Within LAK on r2SCAN geometries, an O atom (bonded to 2 Ga and 1 Zn; 2.81 Å from the defect) at interstitial H (charge +1; as a hydroxyl; nearest metals Ga at 2.4 Å, In at 2.4 Å, Zn at 2.5 Å, Ga at 2.6 Å and Ga at 2.9 Å) in a-In–Ga–Zn–O with cation ratio In:Ga:Zn = 2:3:1 (remark: such values missed their lab check; a learned potential made the glass) is found to have a quadrupole coupling C_Q of ¹⁷O of 4.02 MHz.
An O atom (bonded to 2 In, 1 Ga and 1 Zn; 2.98 Å from the defect) at an O vacancy (charge 0; the missing O was bonded to 2 Ga and 1 Zn; nearest metals Ga at 1.6 Å, Zn at 1.6 Å, Ga at 1.7 Å, Zn at 3.1 Å and In at 3.3 Å) in a-InGaZnO4 was studied in LAK on r2SCAN geometries (remark: such values missed their lab check; a learned potential made the glass), where its quadrupole coupling C_Q of ¹⁷O equals 2.08 MHz.
Within LAK on r2SCAN geometries, an O atom (bonded to 2 Ga and 1 Zn at 1.87 to 2.10 Å) in amorphous In-Ga-Zn oxide (In:Ga:Zn = 2:2:1) (defect-free, quenched sample 2) (remark: such values missed their lab check; a learned potential made the glass) is found to have a quadrupole coupling C_Q of ¹⁷O of 4.67 MHz.
An O atom (bonded to 2 In, 1 Ga and 1 Zn; 3.57 Å from the defect) at an O vacancy holding two H (charge 0; as two H on metals; the missing O was bonded to 1 In, 1 Ga and 2 Zn; nearest metals In at 1.9 Å, Ga at 2.0 Å, Zn at 2.1 Å, Zn at 2.2 Å and Zn at 3.6 Å) in a-In–Ga–Zn–O with cation ratio In:Ga:Zn = 2:1:1 was studied in LAK on r2SCAN geometries (remark: such values missed their lab check; a learned potential made the glass; the sign means little, as η is near 1), where its quadrupole coupling C_Q of ¹⁷O equals -0.48 MHz.
Within HSE06 on r2SCAN geometries, an O atom (bonded to 2 In and 1 Ga; 3.58 Å from the defect) at an O vacancy (charge +2; the missing O was bonded to 3 In and 1 Ga; nearest metals In at 2.2 Å, In at 2.4 Å, Ga at 2.6 Å, In at 2.8 Å and In at 3.8 Å) in a-In–Ga–Zn–O with cation ratio In:Ga:Zn = 4:1:1 (remark: such values missed their lab check; a learned potential made the glass) is found to have a quadrupole coupling C_Q of ¹⁷O of 5.21 MHz.
Within LAK on r2SCAN geometries, an O atom (bonded to 2 In and 1 Ga; 2.83 Å from the defect) (the lower in coupling of 2 such) at an O vacancy (charge 0; the missing O was bonded to 3 In and 1 Ga; nearest metals In at 1.7 Å, In at 2.0 Å, Ga at 2.2 Å, In at 2.7 Å and Ga at 3.3 Å) in amorphous In-Ga-O with In:Ga = 2:1 (remark: such values missed their lab check; a learned potential made the glass; includes a lasting rearrangement of the glass) is found to have a quadrupole coupling C_Q of ¹⁷O of 4.20 MHz.
Within LAK on r2SCAN geometries, an O atom (bonded to 2 Ga and 1 Zn; 2.79 Å from the defect) at interstitial H (charge -1; as H on metal; nearest metals Zn at 1.7 Å, Zn at 2.1 Å, Ga at 2.5 Å, In at 3.2 Å and Zn at 3.4 Å) in amorphous In-Ga-Zn oxide (In:Ga:Zn = 1:3:2) (remark: such values missed their lab check; a learned potential made the glass; usually not the lowest form at this charge) is found to have a quadrupole coupling C_Q of ¹⁷O of -3.66 MHz.
Within LAK on r2SCAN geometries, an O atom (bonded to 3 Ga; 2.23 Å from the defect) at an O vacancy holding one H (charge +1; as H on metal; the missing O was bonded to 3 Ga; nearest metals Ga at 2.0 Å, Ga at 2.2 Å, Ga at 2.7 Å, Ga at 3.0 Å and Ga at 3.3 Å) in amorphous In-Ga-O with In:Ga = 1:5 (remark: such values missed their lab check; a learned potential made the glass; includes a lasting rearrangement of the glass) is found to have a quadrupole coupling C_Q of ¹⁷O of 5.46 MHz.
Within DFT-r2SCAN, an O atom (bonded to 1 In, 1 Ga and 2 Zn; 3.53 Å from the defect) at an O vacancy (charge +2; the missing O was bonded to 2 In and 1 Zn; nearest metals Zn at 2.1 Å, In at 2.2 Å, In at 2.3 Å, In at 3.3 Å and Zn at 3.5 Å) in amorphous In-Ga-Zn oxide (In:Ga:Zn = 2:1:3) (remark: such values missed their lab check; a learned potential made the glass) is found to have a quadrupole coupling C_Q of ¹⁷O of -1.29 MHz and a field-gradient asymmetry η of 0.85.
An O atom (bonded to 3 Ga; 2.67 Å from the defect) at an O vacancy holding one H (charge -1; as H on metal; the missing O was bonded to 4 Ga; nearest metals Ga at 1.2 Å, Ga at 1.5 Å, Ga at 3.2 Å, Ga at 3.4 Å and Ga at 3.4 Å) in a-Ga2O3 was studied in LAK on r2SCAN geometries (remark: such values missed their lab check; a learned potential made the glass; metals trap two of the electrons, and in HSE06 such forms are almost never as stable as charge +1), where its quadrupole coupling C_Q of ¹⁷O equals 7.02 MHz.
Within LAK on r2SCAN geometries, an O atom (bonded to 1 Ga and 2 Zn; 3.96 Å from the defect) at an O vacancy holding one H (charge +1; as H on metal; the missing O was bonded to 1 In, 1 Ga and 2 Zn; nearest metals In at 2.0 Å, Zn at 2.3 Å, Zn at 2.4 Å, Ga at 2.7 Å and Zn at 3.5 Å) in a-In–Ga–Zn–O with cation ratio In:Ga:Zn = 1:1:2 (remark: such values missed their lab check; a learned potential made the glass; includes a lasting rearrangement of the glass) is found to have a quadrupole coupling C_Q of ¹⁷O of 4.48 MHz.
Within HSE06 on r2SCAN geometries, an O atom (bonded to 1 In and 3 Zn; 2.84 Å from the defect) at interstitial H (charge +1; as a hydroxyl; nearest metals Zn at 2.5 Å, Zn at 2.5 Å, In at 2.6 Å, Zn at 2.7 Å and In at 2.7 Å) in a-In–Ga–Zn–O with cation ratio In:Ga:Zn = 1:1:4 (remark: such values missed their lab check; a learned potential made the glass; includes a lasting rearrangement of the glass; the sign means little, as η is near 1) is found to have a quadrupole coupling C_Q of ¹⁷O of -3.00 MHz.
An O atom (bonded to 1 In, 1 Ga and 2 Zn; 3.20 Å from the defect) at an O vacancy holding two H (charge +2; as one H on metal and a hydroxyl; the missing O was bonded to 3 In and 1 Ga; nearest metals Ga at 1.8 Å, In at 2.3 Å, In at 2.3 Å, In at 2.3 Å and In at 3.5 Å) in a-In–Ga–Zn–O with cation ratio In:Ga:Zn = 5:1:3 was studied in LAK on r2SCAN geometries (remark: such values missed their lab check; a learned potential made the glass), where its quadrupole coupling C_Q of ¹⁷O equals 3.03 MHz.
Within HSE06 on r2SCAN geometries, an O atom (bonded to 3 In and 1 Ga; 3.22 Å from the defect) at an O vacancy (charge 0; the missing O was bonded to 3 In and 1 Ga; nearest metals Ga at 1.6 Å, In at 1.9 Å, In at 2.4 Å, In at 2.5 Å and In at 3.7 Å) in amorphous In-Ga-O with In:Ga = 3:1 (remark: such values missed their lab check; a learned potential made the glass) is found to have a quadrupole coupling C_Q of ¹⁷O of -2.45 MHz.
Within DFT-r2SCAN, an O atom (bonded to 4 In; 3.11 Å from the defect) at an O vacancy (charge 0; the missing O was bonded to 3 In; nearest metals In at 1.9 Å, In at 2.4 Å, In at 3.1 Å, In at 3.7 Å and In at 3.8 Å) in a-In2O3 (remark: such values missed their lab check; a learned potential made the glass; the structure isn't a minimum in HSE06; it may ionize in a larger cell; includes a lasting rearrangement of the glass) is found to have a quadrupole coupling C_Q of ¹⁷O of 2.03 MHz and a field-gradient asymmetry η of 0.76.
An O atom (bonded to 1 In and 3 Zn; 2.98 Å from the defect) at an O vacancy (charge 0; the missing O was bonded to 1 In, 1 Ga and 1 Zn; nearest metals Ga at 1.6 Å, Zn at 1.6 Å, In at 2.0 Å, In at 3.5 Å and Ga at 3.6 Å) in amorphous In-Ga-Zn oxide (In:Ga:Zn = 2:1:2) was studied in HSE06 on r2SCAN geometries (remark: such values missed their lab check; a learned potential made the glass; the sign means little, as η is near 1), where its quadrupole coupling C_Q of ¹⁷O equals -3.66 MHz.
An O atom (bonded to 3 Ga and 1 Zn; 3.01 Å from the defect) at an O vacancy holding one H (charge -1; as H on metal; the missing O was bonded to 1 Ga and 3 Zn; nearest metals Ga at 1.8 Å, Zn at 1.9 Å, Zn at 2.2 Å, Zn at 2.6 Å and Zn at 3.3 Å) in a-In–Ga–Zn–O with cation ratio In:Ga:Zn = 1:3:6 was studied in HSE06 on r2SCAN geometries (remark: such values missed their lab check; a learned potential made the glass; metals trap two of the electrons, and in HSE06 such forms are almost never as stable as charge +1), where its quadrupole coupling C_Q of ¹⁷O equals -2.41 MHz.
Within HSE06 on r2SCAN geometries, an O atom (bonded to 3 In; 2.91 Å from the defect) at an O vacancy (charge +2; the missing O was bonded to 4 In; nearest metals In at 2.3 Å, In at 2.5 Å, In at 2.6 Å, In at 2.7 Å and Zn at 3.2 Å) in amorphous In-Zn-O with In:Zn = 5:1 (remark: such values missed their lab check; a learned potential made the glass) is found to have a quadrupole coupling C_Q of ¹⁷O of 4.72 MHz.
Within HSE06 on r2SCAN geometries, an O atom (bonded to 3 In; to 3 In and 1 Ga without the defect; 2.59 Å from the defect) at interstitial H (charge -1; as a hydroxyl; nearest metals Ga at 2.4 Å, Ga at 2.5 Å, In at 2.7 Å, In at 2.7 Å and Ga at 2.7 Å) in amorphous In-Ga-O with In:Ga = 1:1 (remark: such values missed their lab check; a learned potential made the glass; metals trap two of the electrons, and in HSE06 such forms are almost never as stable as charge +1; includes a lasting rearrangement of the glass) is found to have a quadrupole coupling C_Q of ¹⁷O of 4.01 MHz.
An O atom (bonded to 3 Ga at 1.85 to 1.98 Å) in amorphous In-Ga-O with In:Ga = 1:2 (defect-free, melt-quenched sample 2) was studied in DFT-r2SCAN (remark: such values missed their lab check; a learned potential made the glass), where its quadrupole coupling C_Q of ¹⁷O equals 6.54 MHz and its field-gradient asymmetry η equals 0.49.